DFT results

TM gives LaMn$_2$Si$_2$N (Cmmm, no. 65) (+1% uniaxial strain along [100], other dimensions held) a total magnetic moment per atom of 0.0 Bohr magnetons per atom. TM gives AuRuNiSi$_3$ (Pm, no. 6) a computed energy band gap of 0.0 eV. r2SCAN predicts that Y$_4$PdAu$_2$Zn (R$\bar{3}$m, no. 166) has a B$_0$ of 87 GPa. r2SCAN predicts that diantimony tritelluride (R$\bar{3}$c, no. 167) (-1% uniaxial strain along [1-100]) has a computed minimum direct band gap of 0.769 eV. LDA predicts that Mn3Pd4In (I4/mmm) (at 8 GPa) (remark: not the ground state) has a V/N of 14 Å3/atom. PBEsol+D3(BJ) predicts that sodium monoxide (P6$_3$mc, no. 186) has a computed energy band gap of 1.7 eV. HSE03 predicts that θ-tantalum(III) nitride (P$\bar{6}$m2, no. 187) has a density of electronic states g(E) within roughly 0.2 eV on either side of the Fermi level of 0.023 states/eV per atom. PBE0 gives NaGaTe2 (#115) (+1% biaxial (001) strain at constant perpendicular cell length) a computed energy band gap of 1.7 eV. PBEsol predicts that Rb$_2$KAg$_3$Sb$_2$ (R$\bar{3}$m, no. 166) (+2% biaxial strain in the (10-10) plane, other dimensions held) has a computed minimum direct band gap of 1.347 eV. PBEsol predicts that Cr$_3$Mo$_3$Si$_2$ (R$\bar{3}$, no. 148) has a V/N of 13 Å3/atom. PET-OMat-S (machine-learned potential) predicts that K$_2$MnGeF$_6$ (R$\bar{3}$, no. 148) (-2% biaxial strain in the (0001) plane) has an E$_{strained}$ − E$_{unstrained}$ of 3.641 meV/atom and an avg. in-plane stress (+ = tension) of -1.792 GPa. N12 predicts that BaCu$_2$TiS$_4$ (I222, no. 23) (at 3 GPa) has an effective mass of electrons of 0.64 mₑ.